Formula & Symmetry & System & Theory & Result \\
\hline
In2Ga2NSb3 & Cm, #8 & at 3 GPa & DFT (r2SCAN) & DOS near EF (about ±0.2 eV) 0.084 states/eV per atom \\
LaAg4In & F-43m, #216 & - & MACE-MPA-0 (machine-learned potential) & GH 23.13 GPa; Young's modulus (Voigt–Reuss–Hill average) 62.52 GPa; elastic constant C11 91.08 GPa; elastic constant C12 59.73 GPa; elastic constant C44 30.02 GPa; Poisson's ratio (Voigt–Reuss–Hill average) 0.351 \\